Calculated properties

Ca$_2$HgAs$_2$ [Cmc2$_1$, No. 36] was studied in DFT-HSE06, where its theoretical lowest direct bandgap equals 0.88 eV, its mass density equals 5.61 g cm⁻³ and its formation energy ΔE$_{cp}$ relative to the most competing phases equals -8 meV per atom. Within DFT-r2SCAN, Li$_2$BaSiS$_4$ [I$\bar{4}$2m, No. 121] is found to have an E$_f$ of -1.60 eV atom⁻¹. Ba2CdAs2 [Cmc21] (gap: HSE06, wavelength: 589, thickness: 500) was studied in r2SCAN+rVV10 with independent particles and HSE06's gap, where absorption reaches 1 per μm, where its absorption onset (α = 1 μm⁻¹) equals 1.29 eV. Within DFT-r2SCAN, infinite-layer SrFeO$_2$ [P4/mmm, No. 123] is found to have an E$_f$ of -2.24 eV atom⁻¹. Within DFT-r2SCAN, HfZnAl$_2$ [P4/mmm, No. 123] is found to have a phonon-limited resistivity at 300 K along the most conductive direction (r2SCAN) of 5.65 μΩ·cm, a r2SCAN electrical resistivity anisotropy ratio (max/min) of 1.19, a r2SCAN electron-phonon resistivity at 77 K in the Ziman approximation of 0.78 μΩ·cm, a temperature coefficient of resistivity (TCR) due to electron-phonon scattering at 300 K, calculated with r2SCAN of 0.383 % per K, a τ$_{Drude}$ (300 K, r2SCAN) of 22.2 fs and an intraband plasma energy at the r2SCAN level of 5.89 eV. B-V$_2$O$_5$ [C2/c, No. 15] was studied in DFT-r2SCAN, where its static dielectric constant κ equals 92.4. In experiments on V2O5 (Pmmn), the static permittivity is 13.84. BaCl2·2H2O [P21/c] was studied in DFT-HSE06, where its theoretical lowest direct bandgap equals 6.84 eV. CuInSi$_2$As$_4$ [I$\bar{4}$, No. 82] was studied in DFT-r2SCAN, where its electron effective mass m* equals 0.18 m_0. Ca$_2$Ta$_2$O$_7$ [P2$_1$, No. 4] was studied in DFT-r2SCAN, where its E$_f$ equals -3.33 eV atom⁻¹. Within DFT-r2SCAN, cubic Laves phase CaNi$_2$ is found to have a mass density of 5.80 g cm⁻³, a formation energy ΔE$_{cp}$ relative to the most competing phases of -6 meV per atom, a cohesive energy of 3.92 eV atom⁻¹ and a DOS at the Fermi level of 0.74 per eV per atom. Within DFT-r2SCAN, CuZn(CN)$_3$ [Ima2, No. 46] is found to have an E$_f$ of 0.24 eV atom⁻¹. Within DFT-PBEsol, YSiH [Cmcm, No. 63] is found to have a smallest principal value of the phonon-limited resistivity tensor at 300 K of 10.58 μΩ·cm, a ρ$_{max}$/ρ$_{min}$ over crystal directions of 2.55, an electron-phonon resistivity at 77 K in the Ziman approximation of 1.83 μΩ·cm, a temperature coefficient of the phonon-limited resistivity at 300 K of 0.444 % per K, a Drude relaxation time at 300 K of 24.9 fs and a PBEsol plasma energy of 3.49 eV.